decomposition of surface-bound CH$_3$NH$_2$ to surface-bound CH$_3$NH and hydrogen adatom on Ru(10$\bar{1}$1) by harmonic transition-state theory on rev-vdW-DF2 (remark: this method missed its lab check on barriers) => log10 of the forward rate constant in s⁻¹ (200 °C) 5.0, log10 of the forward rate constant in s⁻¹ (300 °C) 6.3, log10 of the forward rate constant in s⁻¹ (400 °C) 7.2, log10 of the backward rate constant in s⁻¹ (300 °C, per site at unit coverages) 1.7, log10 of the reaction probability per collision from the gas (300 °C) 0.0